Computed values

crystal  space group  case  method  remark  result
HfO₂ (polar orthorhombic, No. 29) doped with Y and W on 12.5% and 6.25% of the cation sites respectively  -  zero stress, single Hf₂₆Y₄W₂O₆₄ SQS, single domain, axis 1 ∥ long axis, axis 3 ∥ P (fluorite reference)  LDA  not checked against measurements  elastic modulus C11 368 GPa; elastic modulus C22 381 GPa; elastic modulus C33 371 GPa; elastic modulus C23 130 GPa; elastic modulus C13 118 GPa; elastic modulus C12 148 GPa
the reaction 2 NiCp(NO)(g) + 3 AlI3(g) + 21/2 H2(g) → Ni2Al3(s) + 2 CpH(g) + 2 NH3(g) + 2 H2O(g) + 9 HI(g)  -  -  RPBE//rev-vdW-DF2  this method missed its lab check, putting depositions too far uphill  ΔE_rxn (electronic) -1.14 eV; Gibbs free energy change at 200 °C for gaseous reactants and products each at 1 bar -0.50 eV; Gibbs free energy change at 300 °C for gaseous reactants and products each at 1 bar -0.54 eV; Gibbs free energy change at 400 °C for gaseous reactants and products each at 1 bar -0.56 eV
F-43m InAs with [Sb_As] = 1.1×10²¹ cm⁻³ (6.25% of As sites)  -  neutral dopants in a periodic supercell, lattice constants fixed at the undoped r2SCAN+rVV10 values, without SOC  LAK on r2SCAN geometries  not checked against measurements  calculated undoped host band gap 0.589 eV; energy separation of filled and empty bands in the doped crystal at the calculated k-points 0.607 eV
amorphous Ga-Zn oxide (Ga:Zn = 2:1)  -  O atom (bonded to 3 Ga; to 2 Ga without the defect; 3.33 Å from the defect) at interstitial H (charge -1; as a hydroxyl; nearest metals Ga at 2.5 Å, Ga at 2.7 Å, Ga at 3.1 Å, Ga at 3.3 Å and Ga at 3.3 Å)  LAK on r2SCAN geometries  such values missed their lab check; a learned potential made the glass; metals trap two of the electrons; includes a lasting rearrangement of the glass  nuclear quadrupole coupling constant C_Q of ¹⁷O 5.86 MHz
Si (silicon)  -  Au-Sn pair (AuSi–SnSi), total magnetization (μB): 1 for q = 0, 0 for q = -1  DD-r2SCAN  such values missed their lab check  emission FWHM at 0 K for electron capture in charge state 0 0.10 eV; emission bandwidth at 0 K for hole capture by a center of charge -1 0.10 eV
(101) face of alpha-cristobalite SiO₂ carrying 4.9 hydroxyls per square nanometre as single silanols  -  C atom (in C4H11O2Si; bonded to 3 H and C; one of 2 alike) of the adsorbed product of the step O-Si(OEt)3* → O-SiH(OEt)2* + MeCH=O (earlier: Si(OEt)4 binds at O-H and loses OEt as EtOH), surface coverage 0.61 nm⁻²  r2SCAN+rVV10  the product may have lower forms  internuclear distance of the carbon-hydrogen bond 1.09 Å; bond length d(C-C) 1.51 Å; height z (z = 0 at the top heavy atom of the adsorbate-free surface) 1.8 Å
3C-SiC  F-43m  Co on Si's site, 3C polytype, charge 0, spin 1/2, about Cs symmetry, nucleus: Co with 4 C at 1.93 to 1.94 Å, part of the defect and with the most spin  r2SCAN on HSE06 geometries  -  net unpaired spin inside the atomic Voronoi polyhedron 0.807 electrons
Ru  Fm-3m  in tension along [110], other stresses relaxed  r²SCAN  past the first instability in r2SCAN  ε_trans along [001] at ε_axial = +5% -2.3 %; ε_trans along [001] at ε_axial = +7.5% -3.2 %; ε_trans along [001] at ε_axial = +10% -4.2 %; ε_trans along [001] at ε_axial = +12.5% -5.2 %; ε_trans along [001] at ε_axial = +15% -6.4 %; ε_trans along [001] at ε_axial = +17.5% -7.9 %